[DFT-LDA] AlN in I4/mmm, neutral N interstitial, under -2% of biaxial strain in the (001) plane, 32-atom cell: calculated largest spacing between adjacent energy levels near the Fermi level = 3.258 eV, calculated energy separation between the highest filled and lowest empty states = 0.000 eV [experiment: undoped AlN (hexagonal, P63mc): band gap = 6.28 eV (0 K)]
[GGA-PBEsol] AlSb in I-4m2, no. 119, (100) slab, t_film = 21.7 Å: density of states within about 0.2 eV of the Fermi energy = 0.350 states/eV per atom
[GGA-PBE] L11 PtCo in R-3m, no. 166, (11-20) slab, t_film = 8.1 Å: mean nearest-neighbour (NN) spacing = 2.540 angstrom, extent of the slab's atomic coordinates along the surface normal = 6.724 angstrom, minimum distance between any two atoms = 2.449 angstrom
[r2SCAN meta-GGA] HfSiC2 in R3m, no. 160, (11-20) slab, t_film = 8.2 Å: IP = 3.84 eV
[SevenNet-0 (machine-learned potential)] Ta2WSi6 in C222, no. 21 (remark: without LO-TO splitting): top zone-centre optical mode = 376 cm⁻¹
[GGA-PBEsol] MnSb4 in P-1, no. 2: atomic volume = 25.9 Å³ per atom
[GGA-PBE] YGaAl2O6 in R32, no. 155 (remark: doubtful): mh* (harmonic average over directions) = 0.814 m_e
[MACE-MPA-0 (machine-learned potential)] HfWCo in Fmmm, no. 69: lowest Γ-point phonon frequency excluding acoustic modes (imaginary reported as negative) = 43.69 cm⁻¹
[DFT-LDA] skippenite (Bi2Se2Te) in R-3m, sheet, 3 layers: IP = 5.56 eV
[MACE-MPA-0 (machine-learned potential)] ScGe2SbTe5 in P3m1, no. 156, neutral Ge monovacancy (site 2 of 2), 36-atom simulation cell, with respect to the elemental phases (remark: doubtful: it includes the strain energy of another functional's geometry): defect formation enthalpy ΔHf = -0.19 eV
[GGA-PBE] Cs2SnI6 in Fm-3m, (111) surface, 13.9 Å film: surface energy σ = 0.04 J/m2
[GGA-PBEsol] Hf3CN2 in P6_322, no. 182, (10-10) slab, t_film = 9.4 Å: density of states within about 0.2 eV of the Fermi energy = 0.517 states/eV per atom
[optB86b-vdW] rhombohedral Sb in R-3m, (10-11) surface, 10.8 Å film (remark: doubtful: it includes the strain energy of another functional's geometry): surface energy σ = 0.50 J/m2
[HSE06 hybrid DFT] TiGe2O6 in C2/c, no. 15, (001) slab, t_film = 5.2 Å: calculated bandgap = 4.57 eV
[GGA-PBE] TiMo in Cmme, (010) surface, 9.1 Å film (remark: doubtful: it includes the strain energy of another functional's geometry): surface energy σ = 2.15 J/m2
[DFT-LDA] γ-Ba4Ta2O9 in P6_3/m, no. 176, neutral Ba monovacancy (site 3 of 3), 30-atom simulation cell, with respect to the elemental phases (remark: doubtful: it includes the strain energy of another functional's geometry): defect formation enthalpy ΔHf = 9.34 eV
[HSE06+D3(BJ)] CdHg2Te3 in Imm2, no. 44, (010) slab, t_film = 20.7 Å: calculated bandgap = 0.99 eV
[vdW-DF2] beta′-AgZn in Pm-3m, no. 221 (remark: doubtful): density of states within about 0.4 eV of the Fermi energy = 0.229 states/eV per atom
[MACE-MPA-0+D3(BJ) (machine-learned potential)] corundum-type In2O3 in R-3c, neutral In vacancy, 30-atom cell, O-rich: defect formation enthalpy ΔHf = 3.75 eV
[DFT-LDA] Pb4SSeTe2 in R3m: lattice parameter a = 4.362 angstrom, lattice parameter c = 42.66 angstrom
[WC] AuZn in P6_3/mmc, no. 194, neutral Au monovacancy, supercell of 32 atoms (remark: doubtful: the k-mesh, or the interpolation on it, may be too coarse): density of states within about 0.4 eV of the Fermi energy = 0.263 states/eV per atom
[MACE-MPA-0 (machine-learned potential)] ordered Ge1.5SnSi0.5N4 in C2, no. 5: E_form = -0.11 eV/atom
[r2SCAN meta-GGA] MoRu3 in P6_3/mmc, no. 194, (0001) slab, t_film = 8.6 Å: work function = 4.66 eV
[PBE+D3(BJ)] L12 Ag3Mg, (111) slab, t_film = 7.2 Å (remark: doubtful: the k-mesh, or the interpolation on it, may be too coarse): work function = 4.24 eV